Simulation summary

Task: estimate the r2SCAN+rVV10 result for HfI4 adsorbed on clean TiN(100) (in-plane cell area 1.16 nm²) (remark: not checked against measurements).
Answer: molecular adsorption energy (negative if bound) -3.93 eV

Q: What does optB88-vdW//rev-vdW-DF2 give for an adlayer of atomic Si on Si-terminated PtSi(011) (axes b < a < c) (slab cell with a surface area of 1.58 nm²) (remark: not checked against measurements; lies above a mixture of thinner and denser layers in rev-vdW-DF2)?
A: The E_form per adsorbate (mean, 2.5 nm⁻², reference states SiH₄(g), H₂(g)) is -0.02 eV and the E_form per adsorbate (mean, 5.1 nm⁻², reference states SiH₄(g), H₂(g)) is -0.01 eV.

Task: estimate the r2SCAN on HSE06 geometries result for F on O's site next to Sn on Si's site in alpha-quartz SiO2 [P3221] (charge 0, spin 1/2, about C1 symmetry).
Answer: total spin population on the F atoms 0.00 electrons, total spin population on the O atoms 0.49 electrons, total spin population on the Si atoms 0.01 electrons and total spin population on the Sn atoms 0.49 electrons

Q: What does HSE06-D3(BJ)//r2SCAN+rVV10 give for the ligand transfer F* + AlCl3 → Cl* + AlFCl2, which hands Cl to a top Al atom (originally bonded to 5 F) on α-AlF3(01-12) at its fivefold site (1.92 nm² cell) (remark: not checked against measurements; the ligand ends on another atom)?
A: The reaction energy ΔE = E(separated products) − E(separated reactants) is 0.09 eV.

Task: estimate the r²SCAN result for In,Ta-codoped polar orthorhombic Hf₀.₅Zr₀.₅O₂ (Pca2₁) with 3.12% In and 3.12% Ta on the cation sites (fully relaxed, one Hf₁₅Zr₁₅InTaO₆₄ special quasirandom structure (SQS), single-domain, x_1 along the long axis and x_3 along P, with P referenced to fluorite) (remark: not checked against measurements).
Answer: piezoelectric modulus d33 -1.7 pm/V, piezoelectric modulus d31 -4.6 pm/V, piezoelectric modulus d32 -2.1 pm/V, piezoelectric modulus d15 -3.9 pm/V, piezoelectric modulus d24 7.4 pm/V and clamped-film piezoelectric coefficient d33,f along c -3.62 pm/V

Task: estimate the r2SCAN+rVV10 result for the reaction P-O + HF → P-F + H-O of one molecule with one P-O bond in PSG with a cation fraction P/(P + Si) of 1/9 (model Si₃₂P₄O₇₄) (product of attack on P bonded to 4 O at one representative 1.55 Å bond, leaving O bonded to 1 P and 1 Si, 147° bond angle at that O) (remark: the glass is a bond-switching model).
Answer: partial charge of the attacked phosphorus from Bader analysis 3.78 e, AIM charge on the departing oxygen atom -1.49 e, Bader charge on the F atom of the molecule -0.82 e and Bader charge of the transferred hydrogen 0.68 e

Task: estimate the HSE06 on r2SCAN+rVV10 geometries result for calcium- and tantalum-codoped wurtzite GaN, with 8.33% and 4.17% of cation sites occupied, respectively (zero stress, one Ga₄₂Ca₄Ta₂N₄₈ SQS supercell, coherent switching path through the planar layered-hexagonal structure) (remark: not checked against measurements).
Answer: ΔEsw (switching barrier) 379.7 meV per formula unit

Q: What does scalar-relativistic r2SCAN give for the isolated neutral Ga–Hf diatomic system (sign convention: + for a positive Hf end, state: lowest found)?
A: The dipole moment function μ(R) at R = 0.8 Å is 4.82 D, the dipole moment function μ(R) at R = 0.9 Å is 4.83 D, the dipole moment function μ(R) at R = 1 Å is 5.64 D, the dipole moment function μ(R) at R = 1.1 Å is 5.55 D, the dipole moment function μ(R) at R = 1.2 Å is 5.38 D and the dipole moment function μ(R) at R = 1.3 Å is 2.87 D.

Task: estimate the PBEsol on rescaled r2SCAN geometries result for one H atom captured by the Al monovacancy in cubic trinickel aluminide [No. 221] (remark: not checked against measurements; run without spin, though r2SCAN would give the crystal moments; run without spin, though it lies lower with spin).
Answer: common logarithm of the vacancy content per matrix atom that puts half of the H in H–vacancy complexes at 100 °C -6.5, common logarithm of the vacancy content per matrix atom that puts half of the H in H–vacancy complexes at 400 °C -4.5 and common logarithm of the vacancy content per matrix atom that puts half of the H in H–vacancy complexes at 800 °C -3.6

Q: What does PBEsol + Landauer transport give for the Σ3 (112) symmetric tilt grain boundary about the [11̄0] axis in CsCl-type RuAl, with an interstitial F (areal solute density 2.29 atoms/nm²) (remark: the same calculation in r2SCAN missed its lab check on pure metals' clean boundaries; may not be converged)?
A: The change in specific resistance relative to the clean grain boundary is 0.275 fΩ m², the area-normalized resistance is 0.898 fΩ m², the average electron reflection coefficient is 55.1 % and the areal Landauer conductance is 0.6140 ×10¹⁵ S/m².

Q: What does one-shot HSE06 on r2SCAN+rVV10 orbitals and geometries give for a free-standing (-111) film of 6 cation layers cut from monoclinic (P21/c) ZrO2 (bare, doped with 2 Gd for Zr and 1 O vacancy per 44 Å² cell, dopants in the outermost cation layer) (remark: not checked against measurements; the k-mesh can miss a band edge; 4f levels left out)?
A: The ionisation energy I for the face near the dopant sites is 6.52 eV, the energy from the valence band maximum to the vacuum level at the far face is 7.60 eV, the electron affinity of the surface near the dopants is 1.44 eV, the electron affinity (EA) at the face farther from the dopants is 2.52 eV and the theoretical energy band gap (counting any surface states) is 5.08 eV.

Q: What does r²SCAN give for an O atom (bonded to 4 In; 3.55 Å from the defect) at interstitial H (charge +1; as a hydroxyl; nearest metals In at 2.6 Å, In at 2.7 Å, In at 2.8 Å, Ga at 2.9 Å and In at 3.5 Å) in indium gallium oxide (amorphous, 3 In per 1 Ga) (remark: such values missed their lab check; a learned potential made the glass)?
A: The electric quadrupole coupling constant C_Q of the O-17 nucleus is 2.05 MHz and the quadrupolar asymmetry is 0.40.

Task: estimate the B3LYP-D4/C-PCM result for the aqueous cleavage of the Hf-O bond of Hf(OH)3-OTi(OH)3 (a cluster model of doped or mixed HfO2) by OH⁻ (extra explicit H2O: 3, etchant: 1 mol/L, reaction type: hydrolysis) (remark: this method missed its lab check; the metal has fewer neighbors than in many solids, so may react far more easily than its film; the metal may hold too few waters; ωB97M-V's barriers on metals are below measured ones; forms with a further bridge, which can be much lower, were left out).
Answer: Gibbs free energy increase at 25 °C between the two points that define the ωB97M-V barrier 58.9 kJ mol⁻¹

Q: What does BEEF-vdW on rescaled rev-vdW-DF2 geometries give for Ga_Al in NiAl(110) (top surface layer, Al/Ni-terminated) (remark: the same calculation in rev-vdW-DF2 missed its lab check on pure metals)?
A: The Ga-on-Al defect formation energy E_f (chemical potentials: gas-phase GaH₃ − 3/2 H₂ for Ga, elemental solid for Al) is -1.21 eV and the segregation energy E_seg with respect to the same type of site at a depth of 4.2 Å (negative if this site is favoured) is -0.47 eV.

Q: What does r2SCAN-D4//ωB97X-D3(BJ) give for the gas-phase dissociative electron attachment e⁻ + SiMe2(OH) → SiMe(OH)⁻ + CH3 (remark: not checked against measurements)?
A: The thermodynamic threshold (T = 0 K) is 2.09 eV.

Task: estimate the HSE06 ΔSCF on r2SCAN+rVV10 geometries result for a surface Hf atom (bonded to 5 O and N, and to N of the adsorbate; 1.1 Å below the adsorbate-free surface's top heavy atom) beside the adsorbed product of the step N-H* + Hf(NMe2)4 → N-Hf(NMe2)3* + HNMe2 on aminated monoclinic HfO2(001), with 3.8 bridging NH2 and 3.8 bridging OH per nm² (coverage 0.95 per nm²) (remark: its lab check passed, but had no case like this; the surface is metastable, as it has a lower form; its calibration, in a metal, may not carry over; the product may have lower forms; less sure for a transition metal in a compound).
Answer: BE(Hf 4f7/2) relative to E_vac of the surface prior to adsorption (single-line experimental calibration) 20.55 eV